{"formula": "8-formula-unit perovskite CaTiO3 supercell with 1 La_Ca and 1 K_Ca", "case": "lowest arrangement found, stress-free, space group R3, pseudocubic axes a ≤ b ≤ c", "xc": "DFT-PBEsol", "remark": "not checked against measurements; the perovskite cell's tilts and polarity may come from its cation order; includes local shifts around the defects", "mean polar displacement of Ti along a [Å]": 0.084, "mean polar displacement of Ti along b [Å]": 0.084, "mean polar displacement of Ti along c [Å]": 0.084}
{"formula": "bare Ta(110)", "case": "ordered monolayer of the carboxylic acid C19H38O2 (R-COOH → RCOO* + ½ H2, R = octadecyl), 3.72 molecules per nm², 2 per cell", "xc": "optB88-vdW on rev-vdW-DF2 geometries", "remark": "this kind of calculation missed its lab check; such changes were mostly too negative; noisy by about 0.05 eV; a carboxylate has bent over, and binds through its carbon too", "change in work function on coating [eV]": -1.26}
{"formula": "gas-phase proton-transfer reaction Ta(CH3)(OH)2Cl2 + H2O → Ta(OH)3Cl2 + CH4", "xc": "ωB97X-D3(BJ)", "Ta-O distance (new bond in the first product) [Å]": 1.85, "Ta-O Mayer bond order (new bond in the first product)": 1.20, "Hirshfeld charge on the Ta in the first product [e]": 0.80, "H-C distance (new bond in the second product) [Å]": 1.10, "H-C Mayer bond order (new bond in the second product)": 1.00}
{"formula": "gallium zinc oxide (amorphous, 1 Ga per 2 Zn)", "case": "O atom (bonded to 1 Ga and 3 Zn; 2.71 Å from the defect) at an O vacancy holding one H (charge -1; as H on metal; the missing O was bonded to 1 Ga and 3 Zn; nearest metals Zn at 1.8 Å, Zn at 1.9 Å, Zn at 1.9 Å, Ga at 2.3 Å and Zn at 3.2 Å)", "xc": "DFT-r2SCAN", "remark": "such values missed their lab check; a learned potential made the glass; metals trap two of the electrons, and in HSE06 such forms are almost never as stable as charge +1", "quadrupole coupling C_Q of ¹⁷O [MHz]": -2.46, "field-gradient asymmetry η": 0.83}
{"formula": "interstitial F in amorphous Ga-Zn oxide (Ga:Zn = 1:1)", "case": "at a site where it rests at charge -1 as a fluoride ion, with F bonded to Zn at 1.94 Å, Zn at 1.99 Å, Fermi level at the conduction band minimum, against ½F2", "xc": "DFT-r2SCAN", "remark": "a learned potential made the glass; not checked against measurements; one site in one model; includes a lasting rearrangement of the glass", "formation energy (charge -1) [eV]": -3.64}
{"formula": "Ta substituting for Ru at the coincidence interface of RuAl(110) with Ti-terminated TiN(111)", "case": "one solute atom per 1.64 nm², matched at 13:21 surface cells, rotated by 11.3°, TiN strained by 1.7% and -1.2%", "xc": "DFT-r2SCAN", "remark": "not checked against measurements; an idealized interface, with no sites tried inside the TiN; the conductor would break within itself first", "free-surface segregation energy from a substitutional site in bulk RuAl (negative if bound) (solute on the RuAl fracture surface) [eV]": -0.97}
{"formula": "α-cristobalite SiO2(101) surface with 4.9 single silanol groups per nm²", "case": "band of the Hf-C stretch of CH3 bonded to Hf (mixed with the torsion of OH bonded to Si; one mode per cell) at the reacting site after the step O-H* + Hf(MeCp)2Me(OMe) → O-Hf(MeCp)2Me* + MeOH, simulation cell of 1.6 nm²", "xc": "DFT-PBEsol", "remark": "not checked against measurements; the product may have lower forms; rough, from few k-points", "infrared intensity (per cell, summed over both in-plane directions) [km/mol]": 36}
{"formula": "fcc Rh Σ3(112)[1-10] symmetric tilt GB with Ru solute", "case": "sitting substitutionally on Rh positions, solute excess counted as 2.83 solute atoms per nm²", "xc": "DFT-r2SCAN", "remark": "the solute's site lies off the boundary plane", "shortest Ru-Rh distance [Å]": 2.62, "Bader charge of the Ru solute [e]": 0.23, "expansion normal to the boundary, relative to the clean one [Å]": -0.01}
{"formula": "bare C54-TiSi2(001)", "case": "F atom (bonded to C, and to Ti of the surface; one of 2 alike) of intact adsorbed CF2, coverage 0.64 per nm²", "xc": "r²SCAN+rVV10", "remark": "the thin slab distorts; the surface is metastable, as it has a lower form; at best metastable, as a reacted form is lower", "bond length F-C [Å]": 1.46, "bond length F-Ti (to the surface) [Å]": 2.37, "height above the adsorbate-free surface's top heavy atom [Å]": 1.9}
{"formula": "gallium zinc oxide (amorphous, 2 Ga per 1 Zn)", "case": "Zn atom (bonded to 3 O; to 4 O without the defect; 2.57 Å from the defect) at an O vacancy (charge 0; the missing O was bonded to 2 Ga and 2 Zn; nearest metals Ga at 1.6 Å, Ga at 1.8 Å, Zn at 2.5 Å, Zn at 2.6 Å and Zn at 2.8 Å)", "xc": "DFT-r2SCAN", "remark": "not checked against measurements; a learned potential made the glass; with the core hole its sign may differ", "initial-state Zn 1s binding-energy shift (relative to its element's mean in the defect-free film) [eV]": 0.61, "initial-state Zn 1s binding-energy shift (relative to the same atom without the defect) [eV]": 0.44}
{"formula": "otherwise clean Ge(001)-2×1 at ε∥ = −3.0%", "case": "reaction PH2* → PH* + H* (decomposition of an adsorbed fragment; the group's H moves to a surface Ge atom that is two bonds from its site, and its P atom bonds to a surface Ge atom that is two bonds from its site) at the two atoms of one dimer (Ge-PH2 and Ge-H), surface supercell of 2.41 nm²", "xc": "RPBE//r²SCAN+rVV10", "remark": "r2SCAN+rVV10 missed its lab check on barriers; may be too high, as neighbouring dimers tilt alike at a saddle", "activation barrier [eV]": 1.19, "reverse barrier [eV]": 0.68}
{"formula": "MoO2Br2 + TiCl4 → MoO2BrCl + TiBrCl3 (gas-phase ligand exchange)", "xc": "transition-state theory with Eckart tunneling on ωB97M-V//ωB97X-D3(BJ)", "remark": "not checked against measurements; a lower saddle may exist", "log10 of the reaction probability per collision (100 °C, high-pressure limit)": -10.0, "log10 of the reaction probability per collision (200 °C, high-pressure limit)": -9.2, "log10 of the reaction probability per collision (300 °C, high-pressure limit)": -8.6, "log10 of the reaction probability per collision (400 °C, high-pressure limit)": -8.2}
{"formula": "the gas-phase ligand exchange TaH2(CH3)Cl2 + SiH4 → TaH3Cl2 + SiH3CH3", "xc": "ωB97X-D3(BJ)", "reaction entropy at 298 K and 1 bar [J/(mol K)]": 13.2, "zero-point contribution to the reaction enthalpy [kJ/mol]": 3.1}
{"formula": "3C-SiC", "sg": "#216", "case": "chromium dopant on a silicon site (CrSi), 3C polytype, charge +1, spin 1/2, about D2d symmetry, nucleus: Si with 4 C at 1.88 to 1.90 Å, 3.1 Å from the atom with the most spin, mean of 8 alike", "xc": "PBEsol on HSE06 geometries", "remark": "the isotropic part lacks core polarization", "isotropic ²⁹Si hyperfine coupling a [MHz]": -28.2, "axial ²⁹Si hyperfine coupling b (A∥ = a + 2b) [MHz]": -2.00}
{"formula": "bare AlN(10-10)", "case": "band of the rock of CH3 bonded to N (the higher in wavenumber of 2 such; 4 modes per cell) at the reacting site after the step Hf(NMe2)4 → Hf(NMe2)3* + NMe2*, 0.9 nm² cell", "xc": "r²SCAN+rVV10", "remark": "not checked against measurements; the product may have lower forms", "infrared intensity (per cell, field normal to the surface) [km/mol]": 33}
{"formula": "hydroxylated wurtzite-phase ZnO(10-10) carrying 3.0 terminal and 3.0 bridging OH with 3.0 co-adsorbed H2O per nm²", "case": "surface Zn atom (bonded to 3 O, and to Cl of the adsorbate; 1.6 Å below the adsorbate-free surface's top heavy atom) beside reacted SiMe3Cl (split into C3H10OSi (with OH from the slab, with no bond to the surface) and Cl (on Zn)), adsorbate coverage of 0.75 per nm²", "xc": "r²SCAN on r²SCAN+rVV10 geometries", "remark": "other products may be lower", "Bader charge of Zn (ground state) [e]": 1.25, "Bader charge of Zn (with the core hole, counting its charge) [e]": 1.83}
{"formula": "NbN", "sg": "P-6m2", "case": "Cd migration by the vacancy mechanism, on N's site, paired with a vacancy of N", "xc": "RPBE on r²SCAN geometries", "remark": "not checked against measurements; a structure wasn't relaxed in its final electronic state", "solute-vacancy binding energy (positive if they attract) [eV]": 0.71}
{"formula": "Ge on Cu's site in amorphous Cu50Ta50", "case": "mean over sites", "xc": "PBEsol on r²SCAN geometries", "remark": "not checked against measurements; a learned potential made the glass; only 2 sites gave a value", "substitution energy (against bulk Ge and bulk Cu) [eV]": -0.74}
{"formula": "an O vacancy near the interface of amorphous Al2O3 on amorphous SiO2", "case": "6.1 Å into the amorphous SiO2 from interface 1, total charge 0, reaction: among the atoms of Si-Si + HF, a step that breaks F-H and forms Si-H and Si-F", "xc": "DFT-HSE06", "remark": "one path at one site in one model; may include a change elsewhere in the stack; the reactants have a lower arrangement; not checked against measurements", "energy of the initial state relative to the neutral site alone and HF in the gas [eV]": -0.03}
{"formula": "F interstitial at the (11-21) twin boundary in WC-type TaN", "case": "Γ = 1/0.66 atoms/nm²", "xc": "RPBE", "remark": "not checked against measurements", "segregation energy from an interstitial site in bulk TaN (negative if bound) (most stable site) [eV]": -1.35}
{"formula": "N2 adsorbed on the (100) facet of NiAl with Al as the terminating layer", "xc": "rev-vdW-DF2", "shortest bond from adsorbate N to surface Al [Å]": 1.89, "shortest bond from adsorbate N to surface Ni [Å]": 2.25, "N-N bond length within the adsorbate [Å]": 1.42}
{"formula": "dissociation of adsorbed MoOF4 into adsorbed MoOF3 and F on C2H5-precovered Mo(110) (3.6 C2H5 per nm²)", "case": "A = 1.12 nm²", "xc": "harmonic transition-state theory on RPBE//rev-vdW-DF2", "remark": "the layer rearranges into a higher form than its reference, and a lower one may exist; it may split as it lands; the barrier may be too high, as the path starts above the reactants' lowest state; may be too fast, as any rise to the separated fragments isn't counted", "log10 of the forward rate constant in s⁻¹ (200 °C)": 9.0, "log10 of the forward rate constant in s⁻¹ (300 °C)": 9.8, "log10 of the forward rate constant in s⁻¹ (400 °C)": 10.4}
{"formula": "wurtzite InN", "sg": "#186", "case": "titanium dopant on an indium site (TiIn), direction-averaged, defect charge +1, carrier-phonon scattering not included", "xc": "PBEsol (partly with r²SCAN force constants) + T-matrix and Boltzmann transport", "remark": "the same calculation in r2SCAN missed its lab check on dopants that give free carriers; the defect's scattering is probably a little low; from a small supercell, whose images affect the defect strongly; the host's gap nearly or wholly closes in this functional", "threshold defect concentration (lowering the lattice thermal conductivity at 300 K by 10%) [cm⁻³]": 8e+18, "threshold defect concentration (lowering the lattice thermal conductivity at 300 K by 50%) [cm⁻³]": 1.6e+20}
{"formula": "ordered ZnSe0.25S0.75", "sg": "#215", "case": "indium dopant on a zinc site (InZn), ordered alloy", "xc": "DD-RSH-CAM", "remark": "a further charge may be stable; this method missed its lab check", "highest stable charge [e]": 1, "lowest stable charge [e]": -1}